HfRhGa (P-62m), dilute As solute
functional: DFT (r2SCAN)
remark: it replaces Ga
heat of solution ΔH_sol at the solubility limit: 0.65 eV
volume change of the host lattice: 0.0 Å³ per solute atom

NbAs (niobium arsenide) (I4_1md), single chromium impurity atom
functional: DFT (r2SCAN)
remark: it replaces Nb
heat of solution ΔH_sol at the solubility limit: 1.13 eV
volume change of the host lattice: -2.1 Å³ per solute atom
impurity moment μ_imp: 2.8 μ_B

δ-hafnium nitride, dilute strontium on the hafnium site
functional: DFT (r2SCAN)
heat of solution ΔH_sol at the solubility limit: 1.36 eV
volume change of the host lattice: 8.5 Å³ per solute atom

NbP (I41md), dilute Ti solute
functional: DFT (r2SCAN)
remark: it replaces Nb
heat of solution ΔH_sol at the solubility limit: 0.45 eV
volume change of the host lattice: -0.9 Å³ per solute atom

1T-palladium ditelluride, single silicon impurity atom
functional: r2SCAN+rVV10
remark: it replaces Pd
heat of solution ΔH_sol at the solubility limit: 0.26 eV
volume change of the host lattice: 0.4 Å³ per solute atom

InLa2Ni2 (Pbam), single hafnium impurity atom
functional: DFT (r2SCAN)
remark: it replaces La
heat of solution ΔH_sol at the solubility limit: 1.11 eV
volume change of the host lattice: -15.0 Å³ per solute atom

La3N6V2 (I4/mmm), single copper impurity atom
functional: DFT (r2SCAN)
remark: it replaces V
heat of solution ΔH_sol at the solubility limit: 1.58 eV
volume change of the host lattice: 3.3 Å³ per solute atom

Mn3Pd5 (Cmmm), dilute Sn solute
functional: DFT (r2SCAN)
remark: it replaces Mn
heat of solution ΔH_sol at the solubility limit: -0.08 eV
volume change of the host lattice: 4.9 Å³ per solute atom

Bi3Se4 (R-3m), single tungsten impurity atom
functional: r2SCAN+rVV10
remark: it replaces Se
heat of solution ΔH_sol at the solubility limit: 2.05 eV
volume change of the host lattice: -1.7 Å³ per solute atom

NiPtSn2Zn3 (P6_3/mmc), single silicon impurity atom
functional: DFT (r2SCAN)
remark: it replaces Zn
heat of solution ΔH_sol at the solubility limit: 0.60 eV
volume change of the host lattice: -0.3 Å³ per solute atom

L12 titanium trialuminide (Pm-3m), single lanthanum impurity atom
functional: DFT (r2SCAN)
remark: it replaces Ti
heat of solution ΔH_sol at the solubility limit: 1.64 eV
volume change of the host lattice: 21.3 Å³ per solute atom

CoGa2Zr6 (P-62m), single aluminum impurity atom
functional: DFT (r2SCAN)
remark: it replaces Ga
heat of solution ΔH_sol at the solubility limit: 0.02 eV
volume change of the host lattice: 1.5 Å³ per solute atom

Bi2Ir2O7 (Fd-3m), dilute Al solute
functional: DFT (r2SCAN)
remark: it replaces Bi
heat of solution ΔH_sol at the solubility limit: 0.32 eV
volume change of the host lattice: -6.4 Å³ per solute atom

AlCo2Fe (Fm-3m), single manganese impurity atom
functional: DFT (r2SCAN)
remark: it replaces Fe
heat of solution ΔH_sol at the solubility limit: -0.10 eV
volume change of the host lattice: 0.1 Å³ per solute atom
impurity moment μ_imp: 3.1 μ_B

PdIn (Pm-3m), dilute Cu solute
functional: DFT (r2SCAN)
remark: it replaces In
heat of solution ΔH_sol at the solubility limit: 0.27 eV
volume change of the host lattice: -8.0 Å³ per solute atom

rock-salt zirconium nitride, dilute lanthanum on the zirconium site
functional: DFT (r2SCAN)
heat of solution ΔH_sol at the solubility limit: 1.28 eV
volume change of the host lattice: 10.8 Å³ per solute atom
strongest solute–vacancy binding energy among neighboring sites: 0.05 eV

B4Mn3 (Immm), single copper impurity atom
functional: DFT (r2SCAN)
remark: it replaces Mn
heat of solution ΔH_sol at the solubility limit: 1.07 eV
volume change of the host lattice: -0.2 Å³ per solute atom

Fe9LaSi4 (I4/mcm), single arsenic impurity atom
functional: DFT (r2SCAN)
remark: it replaces Si
heat of solution ΔH_sol at the solubility limit: 2.01 eV
volume change of the host lattice: 4.7 Å³ per solute atom

type-I clathrate Ba4Si23, dilute carbon on the silicon site
functional: DFT (r2SCAN)
heat of solution ΔH_sol at the solubility limit: 1.50 eV
volume change of the host lattice: 1.0 Å³ per solute atom

O8Ru3Ti (Immm), single aluminum impurity atom
functional: DFT (r2SCAN)
remark: it replaces Ti
heat of solution ΔH_sol at the solubility limit: 0.17 eV
volume change of the host lattice: -3.8 Å³ per solute atom

1T-vanadium diselenide (P-3m1), single gallium impurity atom
functional: r2SCAN+rVV10
remark: it replaces V
heat of solution ΔH_sol at the solubility limit: 1.19 eV
volume change of the host lattice: 2.5 Å³ per solute atom

CaNi4Sn2 (I4/mcm), single indium impurity atom
functional: DFT (r2SCAN)
remark: it replaces Sn
heat of solution ΔH_sol at the solubility limit: 0.18 eV
volume change of the host lattice: 0.5 Å³ per solute atom

epsilon-Cu3Sn (Pmmn), dilute S solute
functional: DFT (r2SCAN)
remark: it replaces Sn
heat of solution ΔH_sol at the solubility limit: 1.64 eV
volume change of the host lattice: -3.0 Å³ per solute atom

S2Sc4Se (R-3m), single copper impurity atom
functional: DFT (r2SCAN)
remark: it replaces Se
heat of solution ΔH_sol at the solubility limit: 0.54 eV
volume change of the host lattice: -2.8 Å³ per solute atom

MoN (molybdenum mononitride) (P6_3/mmc), single manganese impurity atom
functional: DFT (r2SCAN)
remark: it replaces Mo
heat of solution ΔH_sol at the solubility limit: 0.14 eV
volume change of the host lattice: -0.3 Å³ per solute atom
impurity moment μ_imp: 3.6 μ_B

BaIrP (P2_13), single manganese impurity atom
functional: DFT (r2SCAN)
remark: it replaces Ir
heat of solution ΔH_sol at the solubility limit: 1.19 eV
volume change of the host lattice: 4.6 Å³ per solute atom
impurity moment μ_imp: 3.6 μ_B

C15 TaCo2 (Fd-3m), dilute Pt solute
functional: DFT (r2SCAN)
remark: it replaces Ta
heat of solution ΔH_sol at the solubility limit: -0.37 eV
volume change of the host lattice: -2.5 Å³ per solute atom

L12 CrPt3, single hafnium impurity atom
functional: DFT (r2SCAN)
remark: it replaces Cr
heat of solution ΔH_sol at the solubility limit: 0.16 eV
volume change of the host lattice: 6.1 Å³ per solute atom

HfTi7N8 (Fm-3m), dilute Ba solute
functional: DFT (r2SCAN)
remark: it replaces Ti
heat of solution ΔH_sol at the solubility limit: 6.58 eV
volume change of the host lattice: 19.1 Å³ per solute atom

Ge3Sc5 (P6_3/mcm), single phosphorus impurity atom
functional: DFT (r2SCAN)
remark: it replaces Ge
heat of solution ΔH_sol at the solubility limit: 0.13 eV
volume change of the host lattice: -5.5 Å³ per solute atom

Ti3Al (trititanium aluminide) (Pmmn), single scandium impurity atom
functional: DFT (r2SCAN)
remark: it replaces Ti
heat of solution ΔH_sol at the solubility limit: 0.35 eV
volume change of the host lattice: 6.7 Å³ per solute atom

cubic perovskite NbO3Sr (Pm-3m), single aluminum impurity atom
functional: DFT (r2SCAN)
remark: it replaces Nb
heat of solution ΔH_sol at the solubility limit: 0.42 eV
volume change of the host lattice: -10.4 Å³ per solute atom